First-principles data

[r²SCAN+rVV10] PdCaCl6 [R3, no. 146]: E_form = -1.42 eV atom⁻¹
[r²SCAN] Al2NbTiZr2 [P-6m2, no. 187]: E_form = -0.34 eV atom⁻¹
[r²SCAN] TaTiSr2O6 [I4/m, no. 87]: E_form = -3.34 eV atom⁻¹
[r²SCAN+U] Co2Sr2Rb2O7 [P-31m, no. 162]: E_form = -1.82 eV atom⁻¹
[GGA-PBE] Nd2CrN3 [Immm]: E_form = -1.03 eV atom⁻¹
[r²SCAN+U] copper(II) hexafluorotitanate [P4/mmm, no. 123]: E_form = -2.82 eV atom⁻¹
[HSE] Nb2Hf4O13 [Ima2, no. 46]: E_form = -3.25 eV atom⁻¹
[GGA-PBE] yttrium(III) telluride [P-3m1, no. 164]: E_form = -1.38 eV atom⁻¹
[r²SCAN] cubic Mo4GaS8: E_form = -0.93 eV atom⁻¹
[r²SCAN] MgScGe [P4/nmm, no. 129]: E_form = -0.56 eV atom⁻¹
[r²SCAN] W2TaGeC [Cmcm, no. 63]: E_form = -0.04 eV atom⁻¹
[r²SCAN] FeTlO2 [Ima2, no. 46]: E_form = -1.35 eV atom⁻¹
[r²SCAN+rVV10] Mn2O2HBr2 [Pm, no. 6]: E_form = -1.38 eV atom⁻¹
[r²SCAN] MgMn3Te4 [P63/mmc]: E_form = -0.66 eV atom⁻¹
[r²SCAN] Ga6Ni2Fe4Gd [Immm, no. 71]: E_form = -0.28 eV atom⁻¹
[GGA-PBE] EuCaO2 [R-3m, no. 166]: E_form = -2.84 eV atom⁻¹